With PBEsol + transition-state theory with r2SCAN vibrations, we obtain for a vacant Si site on the Si/Ta-terminated (110) facet of Ta2Si (structure type CuAl2) (non-reconstructed surface, lowest-γ termination) (remark: the same calculation in r2SCAN missed its lab check on pure metals' adatoms; its lowest form is Ta vacancy plus Ta on Si's site; this ideal face wouldn't be stable in equilibrium) a log10 of the defect diffusivity perpendicular to [001] in cm²/s at 300 °C of -18.8, a log10 of the surface diffusion coefficient for mass transport times layer thickness, δD_s in cm³/s, at 100 °C across [001] for the stoichiometric crystal of -53.5, a log10 of the surface diffusion coefficient for mass transport times layer thickness, δD_s in cm³/s, at 300 °C across [001] for the stoichiometric crystal of -37.8 and a log10 of the surface diffusion coefficient for mass transport times layer thickness, δD_s in cm³/s, at 400 °C across [001] for the stoichiometric crystal of -33.4. Calculations on a 4-atom Cu cluster adsorbed on Si(111) whose top Si atoms each carry one CH3 (minimum-energy configuration found, non-reacted with the surface) with PBEsol (remark: the same calculation in r2SCAN+rVV10 missed its lab check) yield a formation energy per atom relative to the bulk metal of 2.09 eV, an average binding energy per atom of the supported cluster, free-atom reference (positive = bound) of 1.98 eV and a binding energy relative to separate adsorbed clusters of 2 and 2 atoms (positive if bound) of 1.64 eV. Calculations on the gas-phase dissociative ionization e⁻ + SnMeF → SnF + CH3⁺ + 2 e⁻ with B2GP-PLYP-D3(BJ)//ωB97X-D3(BJ) (remark: not checked against measurements) yield a thermochemical threshold at 0 K of 12.15 eV. Calculations on a Zn atom (bonded to 4 O; 2.35 Å from the defect) at interstitial H (charge +1; as a hydroxyl; nearest metals Zn at 2.2 Å, Zn at 2.4 Å, Ga at 2.4 Å, Zn at 2.5 Å and Zn at 2.5 Å) in amorphous 1:3:2 indium-gallium-zinc oxide with r2SCAN (remark: such values missed their lab check; a learned potential made the glass) yield a zinc-67 quadrupolar coupling C_Q of -6.7 MHz and a quadrupolar asymmetry parameter ηQ of 0.76. Calculations on hexagonal ZnO (P63mc) with I substituting for 6.25% of the O atoms (2.6×10²¹ cm⁻³) (neutral dopants in a periodic supercell, undoped r2SCAN lattice parameters, without SOC) with r2SCAN (remark: not checked against measurements) yield a height of the Fermi level above the conduction band bottom for rigid-band doping of the pure crystal to the same free-electron density of 1.769 eV and a rigid-band density of states at the Fermi level of the undoped host at the same electron concentration of 3.3e+21 per eV per cm³. Calculations on the isolated neutral Ca–Ti diatomic system (lowest-energy state found, with respect to the isolated atoms) with scalar-relativistic Hartree-Fock (remark: not checked against measurements) yield an interatomic potential at 0.5 Å of 912.3 eV, an interatomic potential at 0.6 Å of 542.4 eV, an interatomic potential at 0.7 Å of 325.1 eV, an interatomic potential at 0.8 Å of 197.7 eV, an interatomic potential at 0.9 Å of 127.7 eV and an interatomic potential at 1 Å of 86.97 eV. Calculations on the reaction PH* → H* + P* on Mo/N-terminated β-Mo2N(001) with harmonic transition-state theory on rev-vdW-DF2 (remark: this method missed its lab check on barriers; the program warned about an electronic state; the saddle is mainly another motion than the bond's breaking) yield a log10(kf/s⁻¹) at 200 °C of 10.0, a log10(kf/s⁻¹) at 300 °C of 10.6 and a log10(kf/s⁻¹) at 400 °C of 11.0. Calculations on an O atom (neighbours Ga at 1.85 Å (which has 4 O), Zn at 2.05 Å (4 O), In at 2.20 Å (5 O), Zn at 2.26 Å (4 O); 2.93 Å from the defect) at an O vacancy holding one H (charge +1; as H on metal; the missing O was bonded to 2 Ga and 1 Zn; nearest metals Ga at 1.9 Å, Zn at 2.4 Å, Ga at 2.9 Å, Ga at 3.0 Å and In at 3.5 Å) in amorphous InGaZnO4 with LAK on r2SCAN geometries (remark: such values missed their lab check; a learned potential made the glass) yield a ¹⁷O NMR quadrupolar coupling parameter C_Q of -1.36 MHz and a quadrupolar asymmetry parameter ηQ of 0.40. Calculations on the etch step (*O)2Si(OH)2 + HF(g) → (*O)2SiF(OH) + H2O(g) (HF replacing OH) on amorphous SiO2 surface with an OH density of 4.1 nm⁻² (Si site with initial Si–O bond lengths of 1.60, 1.63, 1.64 and 1.64 Å, cell area 1.45 nm²) with rev-vdW-DF2//r2SCAN+rVV10 (remark: not checked against measurements; one patch of a glass that a learned potential made; one site of one small amorphous model; the surface is metastable, as it has a lower form) yield an energy of adsorption before the reaction step (negative if bound) of -0.56 eV, a reaction energy ΔE = E(separated products) − E(separated reactants) of -0.19 eV, a ΔE_rxn (separated reactants → separated products, most favourable site found) of -0.27 eV, a reaction energy from the separated reactants to the adsorbed products, before desorption of -0.23 eV and a product desorption energy of 0.04 eV. With optB88-vdW//rev-vdW-DF2, we obtain for the TaN(10-11) surface reaction CNH2* → CNH* + H* (ε phase, N-terminated slab) (remark: the same calculation in rev-vdW-DF2 missed its lab check) an intrinsic activation energy of the surface step, from the adsorbed reactant of 1.16 eV. Calculations on Se on O's site in cubic Y2O3 (Ia-3) with r2SCAN with HSE06 band edges + a polaron self-interaction correction (remark: a charge may not be stable) yield a zero-phonon line for electron capture in charge state +1 of 3.69 eV, a reorganisation energy λ for electron capture by a centre of charge +1 of 1.18 eV, a mean phonon energy of the q → q − 1 electron-capture transition with q = +1 of 51 meV, a HR factor S, lower limit (e⁻ capture, charge state +1) of 23.2, a classical barrier for electron capture by multiphonon emission at a center of charge +1 of 1.33 eV and a PL band width W(300 K) for electron capture by the +1 state of 0.67 eV. Calculations on gaseous PCl2(OtBu)⁻ (doublet, anion of: (tert-butoxy)dichlorophosphine) with ωB97X-D3(BJ) yield a Hirshfeld spin population of the tert-butoxy group of 0.13. With r2SCAN, we obtain for (Zn, Ge)-codoped w-AlN with Zn on 8.33% and Ge on 8.33% of cation sites (cell and ions relaxed to zero stress, one Al40Zn4Ge4N48 SQS cell, single ferroelectric domain) (remark: not checked against measurements) an e33 piezoelectric coefficient of 1.32 C/m2, an e31 piezoelectric coefficient of -0.54 C/m2, an e15 piezoelectric coefficient of -0.31 C/m2 and a piezoelectric stress constant e31,f of a clamped thin film of -0.90 C/m2. With r2SCAN on r2SCAN+rVV10 geometries, we obtain for a surface Ru atom (bonded to 9 Ru, and to I and Hf of the adsorbate; 1.1 Å below the adsorbate-free surface's top heavy atom; one of 2 alike) beside intact adsorbed HfI4 on (2×2)-O/Ru(0001) (0.25 ML, hcp hollow) (coverage 0.99 × 10¹⁴ cm⁻²) (remark: partly dissociated, with a bond stretched by over 18%; a bond of the surface opens) a ground-state QTAIM charge of Ru of -0.09 e and a q_Bader(Ru) with the core hole (hole charge included) of -0.35 e. Calculations on anatase TiO2 co-doped with 1 La and 1 V on Ti sites per 8 formula units (most stable ordering identified (Cm), optimized at zero stress) with HSE06 on r2SCAN+rVV10 geometries (remark: not checked against measurements; functionals give different space groups) yield a calculated E_gap of 3.47 eV. With r2SCAN-D4//ωB97X-D3(BJ), we obtain for gaseous YCl2(NCO) (name: dichloro(isocyanato)yttrium) (remark: not checked against measurements) a vertical IP of 10.22 eV, an ionization energy (adiabatic) of 9.98 eV, a vertical electron affinity (VEA) of 1.51 eV, an electron affinity E(optimized neutral) − E(optimized anion) of 1.62 eV and a VDE of the anion of 1.80 eV. With LAK on r2SCAN geometries, we obtain for an O atom (bonded to 2 In and 1 Zn; 3.54 Å from the defect) at interstitial H (charge +1; as a hydroxyl; nearest metals Ga at 2.5 Å, Zn at 2.6 Å, In at 2.8 Å, In at 2.8 Å and In at 3.0 Å) in amorphous 2:2:1 indium-gallium-zinc oxide (remark: such values missed their lab check; a learned potential made the glass) a ¹⁷O NMR quadrupolar coupling parameter C_Q of 4.32 MHz. Calculations on an O atom (bonded to 2 Ga and 1 Zn; 2.97 Å from the defect) at an O vacancy (charge 0; the missing O was bonded to 2 Ga and 1 Zn; nearest metals Zn at 1.6 Å, Ga at 1.6 Å, Ga at 2.7 Å, Zn at 3.7 Å and Ga at 3.7 Å) in Ga-Zn-O in the amorphous phase (Ga:Zn at. ratio 1:1) with LAK on r2SCAN geometries (remark: such values missed their lab check; a learned potential made the glass) yield a ¹⁷O NMR quadrupolar coupling parameter C_Q of 6.10 MHz. With HSE06 (partly with r2SCAN force constants) + T-matrix and Boltzmann transport, we obtain for the Fe_i defect in 4H-silicon carbide (P6_3mc, no. 186) (direction-averaged, 4H stacking, 1 × 10²⁰ uncharged defects per cm³, 2 unpaired e⁻ per defect) (remark: the same calculation in r2SCAN missed its lab check; leaves out scattering by the defect's spin or reorientation; from a small supercell, whose images affect the defect strongly) a κL at 200 K of 235 W/m-K, a κL at 400 K of 116 W/m-K and a κL at 600 K of 83.5 W/m-K. Calculations on oxygen atoms inserted at random interstitial positions in copper dialuminide (I4/mcm, no. 140) (6.2 defects per 100 lattice sites) with PBEsol yield an rms displacement u_rms of atoms from their lattice sites of 0.11 angstrom, a largest principal strain against the perfect crystal at equal volume (in any cell, uncertain by up to 2 points) of 2.0 % and an average number of Al neighbors per interstitial atom of 4. Calculations on Sc3TlB (Pm-3m, no. 221) (cell and coordinates from the r²SCAN meta-GGA) with r2SCAN + SOC + Boltzmann transport with a constant mean free path (remark: not checked against measurements) yield a transverse Lorentz-force magnetoresistance Δρ/ρ (mean over three axes, B × MFP = 100 T nm) of 0.36 %, a transverse Lorentz-force magnetoresistance Δρ/ρ (mean over three axes, B × MFP = 1000 T nm) of 12 %, a longitudinal orbital MR (three-axis average, field × mean free path = 100 T nm) of 0.096 % and a longitudinal orbital MR (three-axis average, field × mean free path = 1000 T nm) of 2.9 %. With harmonic transition-state theory on r2SCAN+rVV10//rev-vdW-DF2, we obtain for CH2C* → CH2* + C* on Si-terminated CoSi2(111) (remark: the same calculation in rev-vdW-DF2 missed its lab check on barriers; the surface itself rearranges) a log10(kf/s⁻¹) at 200 °C of -1.7, a log10(kf/s⁻¹) at 300 °C of 0.7, a log10(kf/s⁻¹) at 400 °C of 2.4 and a log10 of the reverse reaction rate per site in s⁻¹ at unit coverages and 300 °C of 7.4. Calculations on SiH3(NMe2) adsorbed on Si0.5Ge0.5(100)-(2×1), with one H on each dimer atom (coverage 0.82 per nm², intact) with r2SCAN+rVV10 (remark: not checked against measurements; one random arrangement of the alloy) yield an electronic adsorption energy ΔE_ads, exothermic negative of -0.36 eV. With r2SCAN+rVV10 with HSE06 band edges, we obtain for the Mo_i defect in monoclinic arsenic triselenide (P2_1/c, no. 14) (at the chemical-potential limit giving the lowest formation energy, Δμ(Mo) = -1.8 eV (elemental reference)) (remark: a lower state may be missing; not checked against measurements) an E_f(q = +3, EF = E_VBM) of 0.94 eV, an E_f(q = +2, EF = E_VBM) of 1.54 eV, an E_f(q = +1, EF = E_VBM) of 2.14 eV, an E_f(q = 0, EF = E_VBM) of 3.02 eV, an E_f(q = -1, EF = E_VBM) of 4.29 eV and an E_f(q = -2, EF = E_VBM) of 5.88 eV.